Computed values

r²SCAN molecular dynamics run on dimerized Si₀.₅Ge₀.₅(100) (2×1) with one Cl adsorbed on every dimer atom, one impact of a neutral 25 eV Ar atom, incident along the normal, aimed at a point 0.1 Å from the highest atom, which is Cl, on a line that passes 0.10 Å from Cl 2.0 Å above the top and 0.75 Å from Ge at the top, slab at 0 K, depths below the host's highest atom, negative above it (remark: one trajectory, not a mean) finished: kinetic energy of the projectile (at 63.9 fs) = 1.56 eV, kinetic energy of the projectile (at 87.5 fs) = 1.56 eV
r²SCAN-D4/SMD//B3LYP-D4 run on aqueous-phase Si–F bond scission by water, assisted by NH₃, in a Si(OSiH₃)₃–F cluster representing fluorinated SiO₂, 3 further explicit waters, etchant at 1 mol/L, associative path (remark: this method missed its lab check; the change with temperature is unreliable) finished: log10 of the Eyring rate per bond in s⁻¹ (80 °C, 1 mol/L of etchant) = 4.4